Computed values

tetragonal Mo₄Rh₅Zn (P4/mmm, tetragonal) by MACE-MPA-0 (machine-learned potential) -> enthalpy of formation -0.2 eV atom⁻¹
monoclinic Sr₂PtZn (P2₁/m, monoclinic) by vdW-DF2 (remark: doubtful: it includes the strain energy of another functional's geometry) -> enthalpy of formation -0.8 eV atom⁻¹